crystal; symmetry; theory; result
triclinic Mg4Cd2Te3S3; No. 1; r2SCAN+D3(BJ)-ATM; computed smallest valence-to-conduction band gap at the same k-point 2.204 eV
monoclinic cadmium mercury zinc sulfide (CdHg2ZnS4); No. 8; hybrid DFT (HSE06); "smallest first-neighbour distance of cadmium 2.522 angstrom; longest Cd bond length in the first coordination shell 2.545 angstrom"
orthorhombic AlInAsBi; No. 25; DFT (LDA); bulk modulus K 52 GPa
tetragonal SnGeO4; No. 113; BLYP; formation energy -1.53 eV atom⁻¹